a-Ge50As14Te26Se10 by r2SCAN+rVV10 (remark: a learned potential made the glass; this method failed its lab check; its conductivities tend to be low) -> harmonic Allen-Feldman heat conductivity at 300 K 0.187 W m-1 K-1, thermal diffusivity at 300 K 0.132 mm²/s
amorphous Si81Al19 oxide by r2SCAN+rVV10 (remark: a learned potential made the glass; this method failed its lab check; its conductivities tend to be low) -> harmonic Allen-Feldman heat conductivity at 300 K 0.939 W m-1 K-1, thermal diffusivity at 300 K 0.549 mm²/s
a-Si77C5N18 (at.%, 2.630 g/cc) by r2SCAN+rVV10 (remark: a learned potential made the glass; this method failed its lab check; its conductivities tend to be low) -> harmonic Allen-Feldman heat conductivity at 300 K 0.832 W m-1 K-1, thermal diffusivity at 300 K 0.439 mm²/s
a-Si0.79Sr0.16Mg0.05O0.648N0.761 by r2SCAN+rVV10 (remark: a learned potential made the glass; this method failed its lab check; its conductivities tend to be low) -> harmonic Allen-Feldman heat conductivity at 300 K 0.942 W m-1 K-1, thermal diffusivity at 300 K 0.489 mm²/s
a-Si60B40 (2.215 g/cc) by r2SCAN+rVV10 (remark: a learned potential made the glass; this method failed its lab check; its conductivities tend to be low) -> harmonic Allen-Feldman heat conductivity at 300 K 0.724 W m-1 K-1, thermal diffusivity at 300 K 0.390 mm²/s
a-(In2O3)0.333(SnO2)0.667 by r2SCAN+rVV10 (remark: a learned potential made the glass; this method failed its lab check; its conductivities tend to be low) -> harmonic Allen-Feldman heat conductivity at 300 K 0.800 W m-1 K-1, thermal diffusivity at 300 K 0.322 mm²/s
a-(In2O3)0.615(ZnO)0.291(Al2O3)0.094 by r2SCAN+rVV10 (remark: a learned potential made the glass; this method failed its lab check; its conductivities tend to be low) -> harmonic Allen-Feldman heat conductivity at 300 K 0.777 W m-1 K-1, thermal diffusivity at 300 K 0.310 mm²/s
a-Ga9Se82S9 by r2SCAN+rVV10 (remark: a learned potential made the glass; this method failed its lab check; its conductivities tend to be low) -> harmonic Allen-Feldman heat conductivity at 300 K 0.135 W m-1 K-1, thermal diffusivity at 300 K 0.102 mm²/s
a-(SiO2)0.645(GeO2)0.262(Al2O3)0.093 by r2SCAN+rVV10 (remark: a learned potential made the glass; this method failed its lab check; its conductivities tend to be low) -> harmonic Allen-Feldman heat conductivity at 300 K 0.773 W m-1 K-1, thermal diffusivity at 300 K 0.438 mm²/s
a-Ge13Te22Se65 by r2SCAN+rVV10 (remark: a learned potential made the glass; this method failed its lab check; its conductivities tend to be low) -> harmonic Allen-Feldman heat conductivity at 300 K 0.122 W m-1 K-1, thermal diffusivity at 300 K 0.0992 mm²/s
amorphous Al56Zr39Ti5 oxide by r2SCAN+rVV10 (remark: a learned potential made the glass; this method failed its lab check; its conductivities tend to be low) -> harmonic Allen-Feldman heat conductivity at 300 K 1.13 W m-1 K-1, thermal diffusivity at 300 K 0.455 mm²/s
a-Si0.69Ca0.31O0.676N0.676 by r2SCAN+rVV10 (remark: a learned potential made the glass; this method failed its lab check; its conductivities tend to be low) -> harmonic Allen-Feldman heat conductivity at 300 K 0.966 W m-1 K-1, thermal diffusivity at 300 K 0.479 mm²/s
amorphous Si65Na35 oxide by r2SCAN+rVV10 (remark: a learned potential made the glass; this method failed its lab check; its conductivities tend to be low) -> harmonic Allen-Feldman heat conductivity at 300 K 0.800 W m-1 K-1, thermal diffusivity at 300 K 0.425 mm²/s
amorphous Ge5S81Te14 by r2SCAN+rVV10 (remark: a learned potential made the glass; this method failed its lab check; its conductivities tend to be low) -> harmonic Allen-Feldman heat conductivity at 300 K 0.156 W m-1 K-1, thermal diffusivity at 300 K 0.119 mm²/s
a-(La2O3)0.315(ZrO2)0.462(Ta2O5)0.223 by r2SCAN+rVV10 (remark: a learned potential made the glass; this method failed its lab check; its conductivities tend to be low) -> harmonic Allen-Feldman heat conductivity at 300 K 0.763 W m-1 K-1, thermal diffusivity at 300 K 0.332 mm²/s
amorphous 12.2Y2O3-22Al2O3-65.8SiO2 (mol%) by r2SCAN+rVV10 (remark: a learned potential made the glass; this method failed its lab check; its conductivities tend to be low) -> harmonic Allen-Feldman heat conductivity at 300 K 0.875 W m-1 K-1, thermal diffusivity at 300 K 0.433 mm²/s
amorphous Sb24Se76 by r2SCAN+rVV10 (remark: a learned potential made the glass; this method failed its lab check; its conductivities tend to be low) -> harmonic Allen-Feldman heat conductivity at 300 K 0.142 W m-1 K-1, thermal diffusivity at 300 K 0.109 mm²/s
a-Ag22Ge19As29Se30 by r2SCAN+rVV10 (remark: a learned potential made the glass; this method failed its lab check; its conductivities tend to be low) -> harmonic Allen-Feldman heat conductivity at 300 K 0.208 W m-1 K-1, thermal diffusivity at 300 K 0.124 mm²/s
a-Al0.76Si0.24O0.861N0.506 by r2SCAN+rVV10 (remark: a learned potential made the glass; this method failed its lab check; its conductivities tend to be low) -> harmonic Allen-Feldman heat conductivity at 300 K 1.44 W m-1 K-1, thermal diffusivity at 300 K 0.620 mm²/s
a-Si25C61H14 (at.%, 2.290 g/cc) by r2SCAN+rVV10 (remark: a learned potential made the glass; this method failed its lab check; its conductivities tend to be low) -> harmonic Allen-Feldman heat conductivity at 300 K 0.996 W m-1 K-1, thermal diffusivity at 300 K 0.539 mm²/s
a-Si72N6H22 (at.%, 1.981 g/cc) by r2SCAN+rVV10 (remark: a learned potential made the glass; this method failed its lab check; its conductivities tend to be low) -> harmonic Allen-Feldman heat conductivity at 300 K 0.527 W m-1 K-1, thermal diffusivity at 300 K 0.328 mm²/s
a-(La2O3)0.25(SrO)0.437(ZrO2)0.212(HfO2)0.1 by r2SCAN+rVV10 (remark: a learned potential made the glass; this method failed its lab check; its conductivities tend to be low) -> harmonic Allen-Feldman heat conductivity at 300 K 0.711 W m-1 K-1, thermal diffusivity at 300 K 0.339 mm²/s
a-(HfO2)0.846(La2O3)0.099(SiO2)0.055 by r2SCAN+rVV10 (remark: a learned potential made the glass; this method failed its lab check; its conductivities tend to be low) -> harmonic Allen-Feldman heat conductivity at 300 K 0.806 W m-1 K-1, thermal diffusivity at 300 K 0.328 mm²/s
a-Lu40O60 (at.%) by r2SCAN+rVV10 (remark: a learned potential made the glass; this method failed its lab check; its conductivities tend to be low) -> harmonic Allen-Feldman heat conductivity at 300 K 0.726 W m-1 K-1, thermal diffusivity at 300 K 0.307 mm²/s
a-Si0.87Ca0.13O0.877N0.662 by r2SCAN+rVV10 (remark: a learned potential made the glass; this method failed its lab check; its conductivities tend to be low) -> harmonic Allen-Feldman heat conductivity at 300 K 0.995 W m-1 K-1, thermal diffusivity at 300 K 0.515 mm²/s
amorphous Ti58Nb23Bi14Si5 oxide by r2SCAN+rVV10 (remark: a learned potential made the glass; this method failed its lab check; its conductivities tend to be low) -> harmonic Allen-Feldman heat conductivity at 300 K 0.930 W m-1 K-1, thermal diffusivity at 300 K 0.384 mm²/s
a-Si10B75N15 (at.%, 2.677 g/cc) by r2SCAN+rVV10 (remark: a learned potential made the glass; this method failed its lab check; its conductivities tend to be low) -> harmonic Allen-Feldman heat conductivity at 300 K 1.43 W m-1 K-1, thermal diffusivity at 300 K 0.555 mm²/s
a-Si70B13C17 (at.%, 2.314 g/cc) by r2SCAN+rVV10 (remark: a learned potential made the glass; this method failed its lab check; its conductivities tend to be low) -> harmonic Allen-Feldman heat conductivity at 300 K 0.766 W m-1 K-1, thermal diffusivity at 300 K 0.424 mm²/s
a-(Ta2O5)0.433(HfO2)0.425(Al2O3)0.142 by r2SCAN+rVV10 (remark: a learned potential made the glass; this method failed its lab check; its conductivities tend to be low) -> harmonic Allen-Feldman heat conductivity at 300 K 0.720 W m-1 K-1, thermal diffusivity at 300 K 0.309 mm²/s
amorphous Sb39S34Se27 by r2SCAN+rVV10 (remark: a learned potential made the glass; this method failed its lab check; its conductivities tend to be low) -> harmonic Allen-Feldman heat conductivity at 300 K 0.181 W m-1 K-1, thermal diffusivity at 300 K 0.132 mm²/s
amorphous Al57Hf43 oxynitride with 5% N by r2SCAN+rVV10 (remark: a learned potential made the glass; this method failed its lab check; its conductivities tend to be low) -> harmonic Allen-Feldman heat conductivity at 300 K 0.896 W m-1 K-1, thermal diffusivity at 300 K 0.356 mm²/s
a-(TiO2)0.674(SiO2)0.257(La2O3)0.07 by r2SCAN+rVV10 (remark: a learned potential made the glass; this method failed its lab check; its conductivities tend to be low) -> harmonic Allen-Feldman heat conductivity at 300 K 0.916 W m-1 K-1, thermal diffusivity at 300 K 0.392 mm²/s